{"compound": "O/Fe(1 ML)/Cu(111)", "method": "BEEF-vdW (VASP)", "adsorption energy of oxygen at a coverage of 1/4 ML [eV]": -3.15, "perpendicular O vibrational frequency at 1/4 ML [1/cm]": 462}
{"compound": "Mo Σ3(111) GB + O_i (site 3, 2× cell)", "method": "r2SCAN (CP2K, on a learned potential's structure)", "specific resistance γ_R [fΩ m²]": 0.938}
{"compound": "atomic oxygen on the Mo monolayer supported on Pt/Pd(111)", "method": "r2SCAN (VASP, four layers)", "adsorption energy of oxygen at a coverage of 1/4 ML [eV]": -4.30, "adsorption energy of oxygen on increasing the coverage from 1/4 to 1/2 ML [eV]": -4.32}
{"compound": "S hopping along Si⁰-Si³⁺-O at a Si(111)/SiO2 interface, model E (entry 33: Si-Si 2.43 Å, Si-O-Si 131°)", "method": "DFT-HSE06", "E_form vs. the atom in crystalline Si [eV]": -2.90, "net energy change on hopping [eV]": 3.87, "activation energy for migration [eV]": 4.58}
{"compound": "a Σ5(310) grain boundary in Cu with C in hole 1 and O for its roomy atom and its tight atom taken out", "method": "r2SCAN (VASP, on a learned potential's structure, cutoff ev: 450, mesh ang: 32)", "energy of segregation per defect [eV]": -0.89}
{"compound": "Σ27(552) grain boundary in Mo with a vacancy at the loose site", "method": "r2SCAN (our DFT code, on a learned potential's structure, mesh ang: 32)", "energy of segregation per defect [eV]": -0.293, "grain boundary energy [J/m²]": 3.487}
{"compound": "formation of H3Si–SiFCl–SiH3 from SiFCl and H3Si–SiH3 by insertion", "method": "CCSD(T) at the basis limit", "activation barrier for insertion [kJ/mol]": 102.34, "reaction energy ΔE [kJ/mol]": -126.32, "singlet–triplet splitting of the attacking species [kJ/mol]": 267.97}
{"compound": "Cu Σ17(530) GB with S substituting for Cu at the small-volume site", "method": "PET-MAD (a learned potential)", "energy of segregation per defect [eV]": -0.95, "grain boundary energy [J/m²]": 0.5, "excess volume [Å]": 0.597}
{"compound": "Na migration along the O–Si⁴⁺–O path in a-SiO2 (model A, around site 90, Si–O–Si angles 141° and 158°)", "method": "DFT-HSE06", "activation energy for migration [eV]": 0.92}
{"compound": "P substituting for Ge in an amorphous Ti0.50(Si,Ge)0.50 contact film on Si0.5Ge0.5 (sample 10, site 11, 6 Ti and 2 Si neighbors)", "method": "r2SCAN (VASP, relaxed, force limit: 0.1, k points: 4)", "segregation energy with respect to a bulk site [eV]": -1.39, "n-SBH change [eV]": -0.026, "extra volume due to the impurity atom [Å³]": -5.75}
{"compound": "O–Ge_Si–O hop of Pb at Si(001)/SiO2 (model A, site 8, Ge at the Si⁴⁺ position, θ(Si–O–Si) = 134°, 125°)", "method": "HSE06 (VASP, on relaxed structures, arrangements: 3, force limit: 0.02)", "activation energy for migration [eV]": 0.22}
{"compound": "As for Si in the film (site 11, with 6 Ti and 2 Si as neighbours) at a contact of amorphous Ti0.62Si0.38 on Si, sample 2", "method": "DFT-r2SCAN", "extra volume due to the impurity atom [Å³]": 1.28, "residual energy (dopant removed) [eV]": -0.00011, "absolute residual volume change after dopant removal [Å³]": 0.049}
{"compound": "O hopping along Si³⁺-AlH(for O)-Ge(for Si⁴⁺) at a Si(110)/SiO2 interface, model B (across 13: Si-O-Si 132°)", "method": "HSE06 (CP2K, on relaxed structures, arrangements: 3)", "net energy change on hopping [eV]": 1.67}
{"compound": "Σ11(113) Cu grain boundary with O segregated to interstitial site 1", "method": "r2SCAN (our DFT code, on a learned potential's structure, mesh ang: 32)", "energy of segregation per defect [eV]": -0.59}
{"compound": "In for Ge in plane 1 (site 4, with 3 Ti and 3 Si as neighbours) at a contact of amorphous Ti0.50(Si,Ge)0.50 on Si0.5Ge0.5, wide sample 4", "method": "HSE06 + SOC", "segregation energy with respect to a bulk site [eV]": -1.10, "n-SBH change [eV]": 0.015}
{"compound": "O–Si(IV)–O migration pathway of lithium at the interface between Si(001) and SiO2 for charge state +1 (structure B strained by -1.5%, around site 21, Si–O–Si bridges of 150° and 141°)", "method": "HSE06 (VASP, on relaxed structures)", "ΔE_f referenced to the atom in the Si crystal and the host at the same charge q [eV]": -1.95}
{"compound": "O2 on O/Co(0001) (3/8 ML O*, remote from the pair)", "method": "BEEF-vdW (VASP, free layers: 2, k points: 12, layers: 4)", "O2 dissociation energy barrier ΔE‡ [eV]": 0.00, "O2 dissociative chemisorption energy [eV]": -2.29, "electron work function prior to the arrival of O2 [eV]": 6.32}
{"compound": "atomic oxygen on the Mo monolayer supported on Rh/Ir(111)", "method": "HSE06 (our DFT code, free layers: 2, layers: 4)", "adsorption energy of oxygen at a coverage of 1/4 ML [eV]": -4.45, "adsorption energy of oxygen on increasing the coverage from 1/4 to 1/2 ML [eV]": -4.31, "ΔΦ at 1/4 ML [eV]": -0.24}
{"compound": "O adsorbed on monolayer Tc on Ir(111) under +4.5% strain", "method": "the mean of r2SCAN and BEEF-vdW", "adsorption energy of oxygen at a coverage of 1/4 ML [eV]": -4.02, "adsorption energy of oxygen on increasing the coverage from 1/4 to 1/2 ML [eV]": -3.65, "O adsorption energy (θ = 1/2 → 1 ML) [eV]": -3.17, "ΔΦ at 1/4 ML [eV]": 0.02, "perpendicular O vibrational frequency at 1/4 ML [1/cm]": 462, "energy cost of switching the first and second atomic layers with O on the surface [eV atom⁻¹]": 0.36}
{"compound": "B-for-Si substitution at plane 3, site 2 (4-fold coordinated by Si) in a-Ti0.50Si0.50-on-Si contact sample 10", "method": "r2SCAN (our DFT code, unrelaxed, k points: 4)", "segregation energy with respect to a bulk site [eV]": -0.5, "n-SBH change [eV]": 0.537}
{"compound": "a Σ9(114) grain boundary in Cu, second form", "method": "r2SCAN (our DFT code, on a learned potential's structure, mesh ang: 49)", "grain boundary energy [J/m²]": 0.78}
{"compound": "O adsorbed on monolayer Ni on Co(0001) under +1.5% strain", "method": "HSE06 (VASP)", "adsorption energy of oxygen at a coverage of 1/4 ML [eV]": -2.40, "ΔΦ at 1/4 ML [eV]": 1.28}
{"compound": "the insertion of SiHF into H3Si-PH2", "method": "MP2 (Psi4)", "reaction energy ΔE [kJ/mol]": -195.95}
{"compound": "Mo Σ5(310) GB with interstitial S (site 1) and substitutional S (compressed site)", "method": "DFT-r2SCAN", "energy of segregation per defect [eV]": -2.14, "excess volume [Å]": 1.78, "specific resistance γ_R [fΩ m²]": 1.597}
{"compound": "B in a void on the film side of the a-Ti0.50(Si,Ge)0.50/Si0.5Ge0.5 interface (sample 4, site 3, coordinated by 1 Ti, 2 Ge and 1 Si)", "method": "DFT-r2SCAN", "extra volume due to the impurity atom [Å³]": 10.1, "residual energy (dopant removed) [eV]": 0.00081, "absolute residual volume change after dopant removal [Å³]": 0.097}
{"compound": "vacancy-containing (11-23) GB in Ru (tight site vacant)", "method": "r2SCAN (CP2K, on a learned potential's structure, mesh ang: 28, transmission mesh ang: 130)", "specific resistance γ_R [fΩ m²]": 0.752}
{"compound": "O* on strained Au(111) (ε = -2%)", "method": "r2SCAN (VASP)", "adsorption energy of oxygen at a coverage of 1/4 ML [eV]": 0.33, "ΔΦ at 1/4 ML [eV]": 0.67}
{"compound": "O adsorbed on monolayer Ir on Pt(111) under +3% strain", "method": "the mean of r2SCAN and BEEF-vdW", "O adsorption energy (θ = 1/2 → 1 ML) [eV]": -1.31, "energy cost of switching the first and second atomic layers with O on the surface [eV atom⁻¹]": 0.14}
{"compound": "O/Zr(0001) after exposure to 10 L of O2 at 450 K", "method": "r2SCAN (VASP)", "adsorption energy of the last O atoms added [eV]": -6.31, "average O adsorption energy [eV]": -6.28}
{"compound": "ruthenium (10-15) grain boundary co-doped with oxygen (interstitial site 1), carbon (loose substitutional site) and sulfur (tight substitutional site)", "method": "r2SCAN (CP2K, on a learned potential's structure, mesh ang: 28, transmission mesh ang: 130)", "specific resistance γ_R [fΩ m²]": 0.947}
{"compound": "In-for-Si substitution at plane 4, site 4 (4-fold coordinated by Si) in a-Ti0.33Si0.67-on-Si contact sample 2", "method": "DFT-r2SCAN", "extra volume due to the impurity atom [Å³]": 3.78, "residual energy (dopant removed) [eV]": -9e-05, "absolute residual volume change after dopant removal [Å³]": 0.37}
{"compound": "atom of germanium migrating along Si(0)–Si(II)–O at the model A (110) Si–SiO2 interface (entry 12, 2.35 Å Si–Si bond, 137° Si–O–Si angle)", "method": "DFT-HSE06", "net energy change on hopping [eV]": -0.03}